Relaxed structures from a DFT study of interstitial H at the As core of the 30° Shockley partial in AlAs (F-43m)

They can include metastable forms and reference structures, such as a clean host or a free molecule. Learned potentials proposed many of the starting structures, and made any amorphous part.

The defect in the dipole's cell (Al288As288H, net moment 1 μB), relaxed in r2SCAN:
577
Lattice="21.4726 -19.6914 0.9582 20.3661 19.6914 -0.876 0 0 16.0645" pbc="T T T"
As 12.514 9.417 -0.377
Al 14.851 10.226 -0.256
Al 28.773 10.263 -0.318
As 17.216 6.141 -0.207
As 24.188 6.138 -0.174
Al 19.54 6.953 -0.173
Al 26.497 6.962 -0.232
As 19.517 9.413 -0.188
As 26.47 9.417 -0.235
Al 21.837 10.231 -0.183
As 14.877 12.692 -0.233
Al 17.211 13.506 -0.156
Al 24.162 13.514 -0.181
Al 17.277 3.682 -0.139
Al 24.253 3.683 -0.118
As 21.844 12.69 -0.149
As 17.274 15.967 -0.069
As 24.199 15.973 -0.103
Al 15.132 0.408 0.02
Al 22.07 0.403 0.032
Al 19.61 16.803 -0.041
As 12.845 -0.43 0.075
Al 26.91 -2.868 0.227
Al 12.961 -2.883 0.256
As 29.341 -6.958 0.384
Al 10.711 -6.179 0.431
As 10.678 -3.738 0.397
As 31.687 -3.602 0.375
Al 31.668 -6.096 0.476
As 8.399 -6.987 0.588
Al 6.146 -2.88 0.706
Al 34.045 -2.856 0.813
H 9.287 -0.557 0.761
As 6.287 -0.411 0.849
Al 4.007 0.424 0.938
As 41.261 -0.425 1.078
Al 38.974 0.416 1.128
As 34.254 -0.397 1.197
As 4.25 2.879 1.205
Al 6.613 3.669 1.273
As 6.66 6.137 1.376
Al 34.577 3.77 1.466
As 34.592 6.211 1.505
Al 9.005 6.924 1.55
Al 11.347 10.255 1.609
As 11.428 2.823 1.675
As 32.257 3.045 1.661
As 13.705 6.138 1.709
Al 29.951 7.026 1.653
As 29.938 9.469 1.672
Al 13.754 3.676 1.784
Al 27.707 3.701 1.827
As 20.706 6.134 1.843
As 27.661 6.157 1.772
Al 16.036 6.952 1.788
Al 23.021 6.952 1.833
As 16.023 9.415 1.765
As 22.992 9.407 1.822
Al 18.352 10.229 1.818
Al 25.306 10.225 1.782
As 25.296 12.677 1.816
As 18.454 2.861 1.89
As 25.415 2.862 1.897
Al 20.77 3.677 1.903
As 18.369 12.691 1.853
Al 20.695 13.513 1.87
Al 23.077 16.811 1.931
As 23.26 -0.422 2.04
As 30.119 -0.423 1.999
Al 18.583 0.407 2.037
Al 25.559 0.408 2.01
As 20.751 15.973 1.956
As 16.272 -0.411 2.067
Al 11.765 0.413 2.098
Al 32.262 0.676 2.111
As 18.762 -16.814 2.201
Al 21.082 -15.985 2.169
As 21.147 -13.524 2.246
Al 21.142 -6.148 2.248
As 21.083 -3.691 2.177
Al 16.416 -2.865 2.192
Al 23.398 -2.877 2.184
Al 16.538 -12.679 2.301
Al 23.472 -12.706 2.258
As 16.536 -10.228 2.324
As 23.495 -10.244 2.283
Al 18.85 -9.416 2.281
Al 25.824 -9.436 2.328
As 18.826 -6.961 2.261
As 25.816 -6.972 2.298
Al 14.17 -6.146 2.332
As 14.114 -3.69 2.275
As 28.105 -3.688 2.277
Al 30.433 -2.858 2.327
As 9.56 -0.595 2.256
Al 11.885 -9.41 2.44
Al 28.144 -6.154 2.368
As 30.497 -10.284 2.469
As 11.858 -6.955 2.451
As 32.839 -6.952 2.514
Al 9.555 -3.03 2.469
Al 7.237 -6.201 2.618
Al 35.184 -6.171 2.724
As 7.24 -3.759 2.69
As 35.24 -3.705 2.807
Al 37.598 -2.895 2.905
Al 7.428 0.435 2.905
As 2.877 -0.416 2.957
Al 0.576 0.417 3.021
As 37.815 -0.437 3.113
Al 35.541 0.403 3.184
As 7.793 2.853 3.305
As 35.682 2.869 3.434
Al 33.434 7.018 3.526
Al 10.176 3.589 3.618
As 10.178 6.076 3.596
As 12.513 9.414 3.642
Al 31.106 3.85 3.675
As 31.102 6.273 3.659
Al 12.508 6.934 3.695
Al 28.778 10.254 3.7
As 14.945 2.855 3.83
As 28.865 2.88 3.833
As 17.212 6.134 3.812
As 24.189 6.139 3.84
Al 19.537 6.949 3.845
Al 26.496 6.968 3.785
As 19.515 9.409 3.829
As 26.47 9.421 3.781
Al 14.847 10.229 3.762
Al 21.836 10.228 3.835
As 14.87 12.699 3.787
Al 24.163 13.51 3.842
As 21.945 2.858 3.92
Al 17.273 3.675 3.881
Al 24.248 3.683 3.897
As 21.845 12.688 3.87
Al 17.206 13.508 3.863
As 24.207 15.972 3.922
As 19.785 -0.418 4.039
Al 22.085 0.403 4.03
Al 28.959 0.415 3.997
As 17.263 15.971 3.955
Al 19.6 16.804 3.975
As 26.683 -0.426 4.053
Al 15.105 0.405 4.077
As 22.228 -16.812 4.169
Al 17.624 -15.984 4.225
Al 24.564 -15.99 4.179
As 17.6 -3.692 4.194
As 24.579 -3.7 4.214
Al 19.907 -2.873 4.171
As 12.79 -0.427 4.199
As 17.675 -13.523 4.294
As 24.631 -13.527 4.267
Al 19.993 -12.702 4.261
Al 26.967 -12.719 4.333
As 26.996 -10.25 4.35
As 20.006 -10.242 4.286
Al 15.374 -9.418 4.339
Al 22.327 -9.427 4.287
As 15.349 -6.967 4.321
As 22.311 -6.968 4.264
Al 24.634 -6.159 4.292
Al 17.659 -6.147 4.266
Al 12.963 -2.884 4.294
Al 26.898 -2.877 4.252
As 13.063 -10.233 4.417
As 29.341 -6.957 4.402
As 31.698 -3.612 4.395
Al 29.331 -9.437 4.454
Al 10.702 -6.165 4.492
Al 31.672 -6.106 4.493
As 10.667 -3.699 4.53
As 8.397 -6.991 4.612
Al 6.162 -2.901 4.745
Al 34.067 -2.879 4.811
As 6.354 -0.435 4.925
Al 4.048 0.417 4.981
As 41.224 -0.421 5.086
Al 32.227 0.677 5.079
As 34.366 -0.436 5.182
Al 38.929 0.417 5.156
As 4.253 2.876 5.229
Al 6.604 3.685 5.307
As 6.658 6.148 5.395
Al 34.582 3.767 5.459
As 34.592 6.207 5.513
As 32.271 3.026 5.641
Al 9.004 6.929 5.571
Al 11.346 10.257 5.627
As 11.392 2.782 5.708
As 13.693 6.115 5.729
Al 29.944 7.026 5.69
As 29.937 9.463 5.696
Al 13.736 3.646 5.809
Al 27.694 3.704 5.832
As 27.654 6.157 5.787
Al 16.027 6.941 5.805
Al 23.025 6.951 5.849
As 16.018 9.405 5.779
As 22.993 9.406 5.839
Al 18.347 10.222 5.834
Al 25.307 10.221 5.802
As 25.296 12.673 5.839
As 18.467 2.862 5.903
As 25.405 2.861 5.911
Al 20.78 3.679 5.92
As 20.71 6.135 5.858
As 18.365 12.684 5.866
Al 20.69 13.508 5.886
Al 23.063 16.808 5.949
As 30.226 -0.386 5.987
Al 18.635 0.409 6.035
Al 25.522 0.406 6.043
As 20.741 15.969 5.967
As 16.347 -0.424 6.05
As 23.233 -0.427 6.06
As 18.75 -16.814 6.222
Al 21.074 -15.985 6.187
As 21.078 -3.694 6.192
Al 16.446 -2.879 6.201
Al 23.392 -2.88 6.201
As 21.142 -13.524 6.262
Al 16.537 -12.682 6.314
Al 23.469 -12.705 6.275
As 16.534 -10.231 6.339
As 23.493 -10.243 6.299
Al 18.848 -9.419 6.296
Al 25.824 -9.434 6.349
As 18.823 -6.963 6.276
As 25.819 -6.967 6.316
Al 14.192 -6.173 6.34
Al 21.139 -6.15 6.264
As 14.152 -3.719 6.274
As 28.117 -3.675 6.292
Al 30.446 -2.831 6.337
Al 11.653 0.376 6.265
Al 11.9 -9.461 6.443
As 11.895 -7.025 6.439
Al 28.148 -6.145 6.387
As 30.496 -10.281 6.486
As 32.836 -6.952 6.535
Al 7.24 -6.211 6.647
Al 9.541 -3.008 6.64
Al 35.176 -6.159 6.746
As 7.233 -3.767 6.739
As 35.219 -3.688 6.844
Al 37.574 -2.88 6.925
As 2.845 -0.417 6.954
Al 0.556 0.421 7.014
Al 7.364 0.426 7.032
As 37.726 -0.415 7.14
As 9.548 -0.61 7.281
Al 35.432 0.453 7.272
As 7.777 2.854 7.328
As 35.653 2.903 7.462
Al 33.432 6.994 7.547
Al 10.167 3.596 7.647
As 10.173 6.08 7.614
Al 31.101 3.767 7.682
As 31.112 6.211 7.665
Al 12.506 6.935 7.712
As 12.511 9.414 7.657
Al 28.772 10.243 7.722
As 14.97 2.855 7.841
As 28.841 2.888 7.838
As 17.219 6.141 7.826
Al 26.495 6.956 7.808
As 19.515 9.411 7.845
As 26.467 9.408 7.8
Al 14.846 10.227 7.775
As 14.87 12.695 7.797
As 21.95 2.857 7.94
Al 17.288 3.684 7.893
Al 24.254 3.681 7.92
As 24.188 6.135 7.859
Al 19.542 6.953 7.86
Al 21.836 10.227 7.852
As 21.837 12.685 7.887
Al 17.204 13.508 7.874
Al 24.154 13.506 7.861
As 24.176 15.963 7.941
As 26.714 -0.417 8.044
Al 29 0.444 7.958
As 17.261 15.969 7.959
Al 19.593 16.805 7.986
As 13.001 -0.469 8.14
As 19.785 -0.418 8.068
Al 15.244 0.411 8.059
Al 22.083 0.402 8.06
As 22.222 -16.811 8.185
Al 17.606 -15.98 8.245
Al 24.558 -15.986 8.2
As 17.608 -3.696 8.217
As 24.58 -3.695 8.228
Al 19.912 -2.873 8.19
As 17.668 -13.52 8.312
As 24.628 -13.525 8.281
Al 19.987 -12.701 8.277
As 20.003 -10.241 8.303
Al 22.325 -9.426 8.303
As 15.353 -6.977 8.344
As 22.31 -6.966 8.28
Al 17.661 -6.152 8.285
Al 24.633 -6.155 8.308
Al 13.019 -2.932 8.3
Al 26.9 -2.869 8.265
Al 26.967 -12.725 8.36
As 13.062 -10.254 8.441
As 26.995 -10.255 8.37
Al 15.372 -9.429 8.358
As 29.339 -6.957 8.419
As 31.689 -3.605 8.413
Al 29.329 -9.437 8.472
Al 10.751 -6.311 8.486
Al 31.667 -6.095 8.51
As 10.783 -3.903 8.499
As 8.405 -7.011 8.631
Al 6.115 -2.887 8.77
Al 34.043 -2.821 8.852
As 6.173 -0.423 8.973
Al 3.925 0.435 9.015
As 41.221 -0.421 9.082
Al 38.934 0.417 9.142
As 34.197 -0.372 9.234
As 4.235 2.883 9.252
Al 6.606 3.658 9.344
As 6.657 6.129 9.422
Al 34.541 3.759 9.507
As 34.586 6.203 9.543
Al 9 6.926 9.592
Al 11.344 10.259 9.642
As 11.445 2.808 9.701
As 32.235 3.021 9.669
As 13.708 6.135 9.741
Al 29.953 7.009 9.692
As 29.943 9.448 9.707
Al 13.766 3.671 9.817
As 27.662 6.145 9.807
Al 16.038 6.953 9.82
As 16.021 9.415 9.795
Al 25.311 10.227 9.817
As 25.306 12.68 9.85
As 9.613 -0.63 9.85
As 18.47 2.864 9.921
As 25.419 2.858 9.933
Al 20.782 3.681 9.937
Al 27.716 3.689 9.874
As 20.713 6.137 9.875
Al 23.027 6.953 9.868
As 22.996 9.409 9.856
Al 18.349 10.229 9.85
As 18.36 12.69 9.883
Al 20.683 13.51 9.903
As 30.078 -0.432 9.972
As 20.723 15.969 9.985
Al 23.042 16.806 9.967
As 16.358 -0.42 10.097
As 23.256 -0.423 10.079
Al 11.81 0.387 10.082
Al 18.642 0.411 10.072
Al 25.556 0.403 10.052
As 18.744 -16.814 10.233
Al 21.065 -15.982 10.201
As 21.082 -3.691 10.213
Al 16.457 -2.876 10.224
Al 23.396 -2.877 10.219
As 21.138 -13.523 10.277
Al 16.53 -12.684 10.336
Al 23.464 -12.705 10.291
As 23.489 -10.244 10.315
Al 18.847 -9.419 10.315
As 18.825 -6.963 10.297
As 25.81 -6.975 10.332
Al 21.14 -6.148 10.282
As 14.169 -3.724 10.309
As 28.094 -3.694 10.31
Al 30.414 -2.839 10.348
Al 32.209 0.67 10.333
As 16.532 -10.232 10.361
Al 25.819 -9.438 10.366
Al 14.196 -6.177 10.363
Al 28.137 -6.155 10.403
As 30.494 -10.283 10.503
Al 11.908 -9.48 10.477
As 11.909 -7.05 10.488
As 32.837 -6.95 10.548
Al 9.592 -3.034 10.453
Al 7.25 -6.192 10.656
As 7.263 -3.745 10.727
Al 35.18 -6.162 10.755
As 35.234 -3.698 10.839
Al 37.589 -2.886 10.937
Al 7.535 0.346 10.933
As 2.768 -0.42 10.986
Al 0.498 0.425 11.045
As 37.804 -0.43 11.141
Al 35.511 0.378 11.23
As 7.831 2.793 11.333
As 35.66 2.858 11.47
As 10.184 6.071 11.622
Al 33.434 7.008 11.573
Al 10.199 3.58 11.654
Al 31.14 3.83 11.713
As 31.105 6.26 11.697
Al 12.51 6.937 11.725
As 12.513 9.416 11.672
Al 28.781 10.247 11.732
As 17.219 6.141 11.842
Al 26.502 6.963 11.82
As 26.473 9.415 11.814
Al 14.847 10.232 11.792
As 14.867 12.7 11.816
As 14.965 2.86 11.857
As 28.889 2.861 11.866
Al 17.285 3.682 11.909
Al 24.256 3.68 11.934
As 24.194 6.137 11.875
Al 19.542 6.954 11.876
As 19.517 9.412 11.86
Al 21.837 10.23 11.866
As 21.842 12.688 11.899
Al 17.202 13.51 11.895
Al 24.159 13.513 11.869
As 24.195 15.969 11.941
Al 28.991 0.386 12.018
As 21.951 2.859 11.957
As 17.254 15.972 11.987
Al 19.588 16.805 12.01
As 12.887 -0.439 12.14
As 19.798 -0.415 12.096
As 26.693 -0.424 12.091
Al 15.163 0.408 12.069
Al 22.097 0.404 12.079
As 22.208 -16.808 12.201
Al 24.547 -15.981 12.219
As 17.609 -3.691 12.244
As 24.575 -3.699 12.249
Al 19.914 -2.871 12.212
Al 17.597 -15.988 12.258
As 17.668 -13.526 12.329
As 24.623 -13.52 12.299
Al 19.985 -12.703 12.294
As 20.002 -10.242 12.321
Al 22.323 -9.427 12.321
As 22.307 -6.967 12.299
Al 24.631 -6.157 12.326
Al 17.663 -6.146 12.307
Al 12.985 -2.897 12.295
Al 26.894 -2.873 12.285
Al 26.966 -12.725 12.376
As 26.997 -10.254 12.385
Al 15.376 -9.42 12.381
As 15.355 -6.969 12.371
As 29.343 -6.954 12.433
As 31.702 -3.593 12.418
As 13.069 -10.246 12.477
Al 29.33 -9.435 12.488
Al 10.732 -6.221 12.482
Al 31.671 -6.087 12.522
As 10.723 -3.788 12.469
As 8.41 -7 12.64
Al 6.14 -2.873 12.765
Al 34.08 -2.857 12.853
As 6.222 -0.412 12.889
Al 32.279 0.668 12.928
Al 3.959 0.429 12.977
As 41.206 -0.421 13.133
Al 38.917 0.415 13.19
As 34.416 -0.444 13.273
As 4.248 2.878 13.253
Al 6.628 3.634 13.333
As 6.665 6.113 13.423
Al 34.569 3.765 13.5
As 34.597 6.209 13.559
Al 9.006 6.919 13.598
As 11.44 2.808 13.72
As 32.284 2.998 13.691
Al 29.952 7.023 13.723
As 29.94 9.463 13.732
Al 11.344 10.259 13.656
As 9.456 -0.562 13.807
Al 13.755 3.669 13.832
As 13.708 6.134 13.756
As 27.662 6.151 13.821
Al 16.037 6.952 13.835
As 16.023 9.414 13.809
Al 25.31 10.23 13.83
As 18.464 2.865 13.938
As 25.418 2.86 13.948
Al 27.715 3.693 13.857
As 20.711 6.137 13.891
Al 23.026 6.954 13.881
As 22.996 9.41 13.87
Al 18.351 10.228 13.865
As 18.368 12.688 13.897
As 25.304 12.683 13.862
Al 20.692 13.511 13.916
As 30.285 -0.363 14.018
Al 20.778 3.68 13.953
As 20.743 15.971 13.997
Al 23.066 16.809 13.972
As 16.318 -0.413 14.101
As 23.248 -0.422 14.11
Al 11.636 0.361 14.098
Al 18.614 0.41 14.081
Al 25.545 0.405 14.084
Al 21.062 -15.983 14.219
As 21.08 -3.69 14.235
Al 16.431 -2.869 14.238
Al 23.394 -2.877 14.238
As 18.74 -16.814 14.251
As 21.139 -13.522 14.295
Al 23.465 -12.702 14.308
As 23.493 -10.24 14.332
Al 18.849 -9.415 14.334
As 18.824 -6.959 14.319
As 25.821 -6.965 14.347
Al 21.139 -6.147 14.301
As 14.134 -3.698 14.317
As 28.123 -3.673 14.32
Al 16.537 -12.678 14.352
As 16.535 -10.226 14.382
Al 25.824 -9.431 14.379
Al 14.182 -6.152 14.377
Al 28.15 -6.141 14.416
Al 9.54 -2.882 14.443
Al 30.446 -2.8 14.353
As 30.496 -10.288 14.516
Al 11.896 -9.439 14.49
As 11.884 -6.997 14.49
As 32.835 -6.949 14.563
Al 7.246 -6.182 14.662
As 7.258 -3.741 14.734
Al 35.179 -6.166 14.781
As 35.228 -3.701 14.877
Al 7.512 0.373 14.895
Al 37.581 -2.882 14.965
As 2.838 -0.417 14.989
Al 0.555 0.421 15.056
As 37.77 -0.422 15.201
Al 35.487 0.449 15.292
As 7.812 2.813 15.356
As 35.668 2.9 15.493
As 10.182 6.077 15.64
Al 33.432 7.015 15.581
Al 10.182 3.589 15.65
Al 31.122 3.765 15.696
As 31.119 6.212 15.707
Al 12.51 6.938 15.738
As 14.957 2.862 15.874
As 28.86 2.89 15.878
Al 29.051 0.447 15.976
As 21.946 2.858 15.973
As 19.765 -0.415 16.112
As 26.755 -0.413 16.09
As 22.224 -16.809 16.211
Al 24.561 -15.985 16.222
Al 19.899 -2.87 16.228
Al 17.616 -15.979 16.28
As 17.675 -13.519 16.346
As 24.63 -13.524 16.312
Al 19.992 -12.699 16.312
As 20.009 -10.24 16.337
Al 22.329 -9.424 16.337
As 22.315 -6.964 16.314
Al 24.639 -6.152 16.339
Al 17.651 -6.142 16.323
As 17.59 -3.686 16.258
As 24.589 -3.691 16.262
Al 26.972 -12.729 16.377
As 26.998 -10.257 16.395
Al 15.367 -9.412 16.395
As 15.339 -6.958 16.385
As 13.054 -10.227 16.489
Al 29.332 -9.439 16.5
